Simulation summary

Formula & Case & Method & Remark & Molecular adsorption energy (negative if bound) [eV] \\
\hline
methylated amorphous SiO$_{2}$ with 2.8 Si-CH$_{3}$/nm² and 1.4 OH/nm² (model of SiOCH) & tricarbonyl(2,3-dimethylbutadiene)ruthenium adsorbed on a full inhibitor layer of acetic acid (bound by AcOH + OH* → C2H3O2* + H2O; 0.7 per nm²), surface cell area 1.45 nm² & ωB97M-V//r²SCAN+rVV10 & not checked against measurements; one patch of a glass that a learned potential made; the slab may have a lower form & -0.67 \\